Simulation summary

formula	symmetry	functional	K<sub>0</sub> [GPa]
Ba4Co3IO12	Im-3	r²SCAN+U	98